* K₄BrCl₃ [Imm2]: GGA-PBEsol volume 39 Å³/atom
* NaInS2 [P3m1]: PET-OMat-S (machine-learned potential) elastic constant C11 76.66 GPa, elastic constant C12 35.68 GPa, elastic constant C13 22.65 GPa, elastic constant C33 86.69 GPa, elastic constant C44 -4.87 GPa
* WMo₂S₅Te [P3m1], (0001) plane strained biaxially by +1%: DFT-LDA energy relative to the unstrained cell 2.954 meV/atom, mean in-plane stress, positive in tension 2.606 GPa
* Ba₂FeO₂F₂ [I4/mmm]: GGA-PBEsol formation energy -2.7 eV/atom